N on O's site in amorphous In-Ga-Zn oxide (In:Ga:Zn = 3:1:2), at an O site originally bonded to Zn at 1.93 Å, In at 2.17 Å, Zn at 2.22 Å, In at 2.26 Å
functional: r2SCAN
remark: a learned potential made the glass; not checked against measurements, and a related check on crystals missed; a single hole may be bound too weakly; one site in one model
E_c − ε(+/0): 0.49 eV
E_c − ε(0/−): 0.10 eV
ε(+/0) − E_v: 0.43 eV
ε(0/−) − E_v: 0.82 eV

bare (111) face of copper, RuO4 adsorbed on a full inhibitor layer of (dimethylamino)dimethyl(octyl)silane (bound by SiMe2(nOct)(NMe2) → SiC12H28N* + ½ H2; 1.3 per nm²), less one molecule per cell,, 1.48 nm² cell, gas at 10 Pa
functional: transition-state theory on optB88-vdW//r²SCAN+rVV10
remark: not checked against measurements; with estimated vibrations
base-10 logarithm of the equilibrium fractional coverage of the intact adsorbate at 250 °C, without reactions: 0.0

Si [Fd-3m, cubic], periodically ordered alloy containing 1 As_Si per 32 Si lattice sites, neutral Si31As cell of symmetry I-43m, in tension along [111], other stresses relaxed
functional: r2SCAN
remark: run without spin, though a magnetic state lies lower at the highest stress
transverse strain ε_⊥ orthogonal to [1-10] and the load under an applied tensile strain of 1%: -0.2 %
transverse strain ε_⊥ orthogonal to [1-10] and the load under an applied tensile strain of 2.5%: -0.5 %
transverse strain ε_⊥ orthogonal to [1-10] and the load under an applied tensile strain of 5%: -0.9 %
transverse strain ε_⊥ orthogonal to [1-10] and the load under an applied tensile strain of 7.5%: -1.2 %
transverse strain ε_⊥ orthogonal to [1-10] and the load under an applied tensile strain of 10%: -1.4 %
transverse strain ε_⊥ orthogonal to [1-10] and the load under an applied tensile strain of 12.5%: -1.6 %

amorphous Si3N4 with surface densities of 4.3 NH2 and 4.3 NH per nm², MoCl5 adsorbed on a full inhibitor layer of octylphosphonic acid (bound by OctPO3H2 + NH2* → PC8H18O3* + NH3; 4.3 per nm²), less one molecule per cell,, 1.16 nm² cell
functional: r²SCAN+rVV10
remark: one patch of a glass that a learned potential made; the reference layer relaxed to a lower form; the slab has a lower form
closest Mo···H contact, Mo of the molecule to H of an inhibitor: 3.01 Å
precursor Mo height relative to the top of the undisturbed layer (highest heavy atom): -1.5 Å
sum of the Bader net atomic charges over the adsorbed molecule: -0.02 e

vacant O site with NH introduced, near the interface of amorphous HfO2 on amorphous In2O3, 0.0 Å into the amorphous HfO2 from interface 1
functional: HSE06
remark: one site in one model; one charge is only metastable; the glass itself may hold the carrier; the passivant doesn't stay bonded at the defect; includes a wider rearrangement of the stack; its depth differs with its charge; this method missed its lab check
thermodynamic transition level ε(+3/+2) relative to the valence band maximum of amorphous In2O3: 2.17 eV

the aqueous cleavage of the Si-N bond of SiF3-NHSiH3 (a cluster model of silicon nitride) by NH3, 3 further explicit waters, etchant at 1 mol/L, associative path
functional: DLPNO-CCSD(T)/CBS//B3LYP-D4 plus ωB97M-V/SMD solvation
remark: this method missed its lab check; no saddle was found, so a constrained structure stands in for it; in ωB97M-V/SMD it lies below a neighboring minimum, so is no barrier from that side
G_rel of the Si–O bond-forming, H-transfer transition state TS1 (25 °C, zero at separated reactants): 31.1 kJ mol⁻¹

a-InGaZnO4 (low density, 5.53 g/cc), O atom (bonded to 1 In, 1 Ga and 2 Zn at 1.85 to 2.41 Å), defect-free, quenched sample 2
functional: r²SCAN with semicore states
remark: such values missed their lab check; a learned potential made the glass
¹⁷O quadrupole coupling constant (C_Q): 3.90 MHz

hydroxylated α-Al2O3(0001), with 5.1 terminal OH and 5.1 bridging OH per nm², reaction O-H* + HfCl4 → O-HfCl3* + HCl (first ligand exchange), 1.37 nm² cell
functional: HSE06-D3(BJ)//r²SCAN+rVV10
vacuum-referenced LUMO level of the slab after the step and desorption of any gaseous product: -2.26 eV

MnBr(CO)2⁻(g) → Mn(CO)2⁻(g) + Br(g)
functional: ωB97M-V//ωB97X-D3(BJ)
remark: not checked against measurements; a ground state's spin is unsure; spin-contaminated
dissociation energy D_0: 4.79 eV

adsorbed AlH2(Me-amd) on ruthenium (0001), Me-amd: N,N'-dimethylacetamidinate
functional: detailed balance with unit sticking on RPBE//rev-vdW-DF2
remark: the same calculation in rev-vdW-DF2 missed its lab check on binding energies; some starts fell apart, so it may be short-lived
log10 of the desorption rate constant in s⁻¹ at 200 °C: -9.9
log10 of the desorption rate constant in s⁻¹ at 300 °C: -5.1
log10 of the desorption rate constant in s⁻¹ at 400 °C: -1.9

gaseous RuF(NH2)⁺, quartet, cation of: amidofluororuthenium
functional: B2GP-PLYP-D3(BJ)//ωB97X-D3(BJ)
remark: the doublet is spin-contaminated, so the true gap may differ much; spin-contaminated
doublet-state electronic energy with respect to the quartet state: 0.25 eV

Hf2In5 [P4/mbm, tetragonal], r2SCAN structure
functional: r²SCAN + Boltzmann transport with a constant mean free path
remark: this method missed its lab check; so anisotropic that a polycrystal's value can lie far from the mean
ordinary R_H (B ∥ a, B → 0, 295 K): 9.51 ×10⁻¹⁰ m³/C
295 K low-field ordinary Hall coefficient (B along c, electrons negative, holes positive): 1.12 ×10⁻¹⁰ m³/C
orientation-averaged normal Hall coefficient at 295 K (low field, negative for n-type conduction): 6.71 ×10⁻¹⁰ m³/C